DFT results

According to LDA, Fe$_{4}$Mo$_{3}$NbTi$_{4}$ (P2/m, #10) (at 16 GPa) has a density of states within about 0.4 eV of the Fermi level of 1.040 states/eV per atom.
According to HSEsol, LaNb$_{2}$ScSi$_{2}$ (Ima2, #46) has a density of states within about 0.4 eV of the Fermi level of 0.551 states/eV per atom.